We ran DFT-r2SCAN on a Co_Fe center in ε-iron monosilicide in P2₁3, cubic (Co doping level: 25%) and found that its length of lattice vector a is 4.421 Å, its mean distance between the dopant and its 13 nearest neighbours is 2.527 Å and its per-atom volume change ΔV/V0 is 1.102 %.

When a neutral Si_Mo center in WMoSi₄ in Cmmm, orthorhombic (36-site supercell, all Δμ = 0 relative to the elemental phases) is calculated with PET-OMat-S (machine-learned potential), the formation enthalpy is 4.78 eV.

We ran PW91 on a sheet of Sb4S3Te3 (remark: doubtful) and found that its E_vac − E_CBM is 5.01 eV.

When the (11-20) surface of TiTaSi2 in R-3m (7.2 Å film) is calculated with rev-vdW-DF2 (remark: doubtful: it includes the strain energy of another functional's geometry), the surface formation energy is 2.07 J/m2.